Calculated properties

We ran LAK on r²SCAN geometries on an O atom (bonded to 1 In, 1 Ga and 2 Zn at 1.88 to 2.23 Å) in amorphous InGaZnO4 (defect-free, quenched sample 3) (remark: such values missed their lab check; a learned potential made the glass) and found that its quadrupole coupling C_Q of ¹⁷O is -2.87 MHz.